DFT results

| formula | space group | method | r2SCAN gap with the coupling [eV] |
|---|---|---|---|
| celsian-type BaAl2Ge2O8 | - | r2SCAN + SOC | 4.76 |
| Sr2MgPuO6 | P21/c | r2SCAN + SOC | 1.21 |
| Ag3In2(AsO4)3 | C2/c | r2SCAN + SOC | 0.63 |
| AlO(OH) | Pmn2_1, No. 31 | r2SCAN + SOC | 6.86 |
| K2MgSnSe4 | I-42m, No. 121 | r2SCAN + SOC | 2.41 |
| ordered Sr2Ge0.5Si0.5 | R-3m, No. 166 | r2SCAN + SOC | 0.54 |
| Rb2HfTeO6 | Fm-3m | r2SCAN + SOC | 2.85 |
| C6H10N2O4 | Ibam, No. 72 | r2SCAN + SOC | 1.61 |
| Na8As2Po | Immm, No. 71 | r2SCAN + SOC | 0.63 |
| LiBeBr3 | P2_1/m, No. 11 | r2SCAN + SOC | 5.29 |
| CsZnAlF6 | Imma, No. 74 | r2SCAN + SOC | 5.86 |
| Na4Y3InO8 | R-3m | r2SCAN + SOC | 3.62 |
| Cs3GaSe3 | P2_1/c, No. 14 | r2SCAN + SOC | 2.78 |
| BiAuO3 | Cmcm, No. 63 | r2SCAN + SOC | 0.12 |
| AcAu3Sc4O12 | Im-3, No. 204 | r2SCAN + SOC | 2.08 |
| Ag5VS4Br2 | Amm2, No. 38 | r2SCAN + SOC | 0.61 |